First-principles data

Q: What does DFT (r2SCAN) give for Ti3Al5 [Pmmm] (-1.5% biaxial strain in the (001) plane)?
A: The longest distance from Ti to its first shell of neighbours is 2.933 Å and the strain normal to the (001) plane is 1.012 %.

Q: What does DFT-PBEsol give for Ti2CN [R-3m]?
A: The lowest optical phonon at the zone centre (negative if imaginary) is 234.6 cm⁻¹.

Q: What does DFT-PBE give for RbCuTiN2 [P-4m2] (uniaxial [100] strain of -1.5%)?
A: The mean electron mass is 0.42 m_e.

Q: What does PBE+D3(BJ) give for MoNbSe4 [P-6m2] ((0001) biaxial strain, ε = -0.8%)?
A: The volume is 20.1 Å³/atom.

Q: What does PET-MAD-S 1.6+D3(BJ) (machine-learned potential) give for MgZn3O4 [P-43m] (uniaxial [001] strain of -1.5%)?
A: The volume is 11.7 Å³/atom.

Q: What does DFT (LDA) give for defect chalcopyrite HgAl2Te4?
A: The mean electron mass is 0.25 m_e.

Task: estimate the MACE-MPA-0 (machine-learned potential) result for Ti3C2Ge [P6_3/mmc] ((0001) biaxial strain, ε = +0.75%) (remark: without LO-TO splitting).
Answer: top optical phonon 662 cm-1
As measured, unstrained Ti3C2Ge (P63/mmc) has a highest zone-centre phonon of 664 cm⁻¹ (highest Raman-active mode, A1g, Raman spectroscopy).

Q: What does DFT-PBE give for ScTiN2 [Pmmn] (uniaxial [010] strain of -2%)?
A: The calculated band gap is 0.00 eV.

Task: estimate the DFT (r2SCAN) result for SnCdGe2N4 [Cm].
Answer: density 6.578 g/cm³, mean distance to the nearest neighbour 1.932 Å, lattice constant a 8.872 Å, lattice constant b 5.688 Å, lattice constant c 5.174 Å and β of the conventional cell 123.3 °

Task: estimate the DFT (LDA) result for Co4NiGe [P-6m2] (at 5 GPa).
Answer: density of states within about 0.2 eV of the Fermi level 1.408 states/eV per atom, spin polarisation near the Fermi level -66.93 % and largest spin moment on one atom 1.350 μB

Task: estimate the DFT-PBE result for AuCu2AsSe3S [Cm] (uniaxial [001] strain of -3%).
Answer: volume 22.5 Å³/atom

Q: What does DFT-PBEsol give for CoNi3Si8 [C2/m]?
A: The shortest distance from Ni to its first shell of neighbours is 2.303 Å and the longest distance from Ni to its first shell of neighbours is 2.343 Å.